1. Sc-doped wurtzite AlN with Sc on 33.3% of cation sites, (0001) film, +1% biaxial strain, one Al$_{32}$Sc$_{16}$N$_{48}$ SQS: HSE06 on r2SCAN+rVV10 geometries (remark: this method missed its lab check) calculated band gap (counting any defect levels) 4.3 eV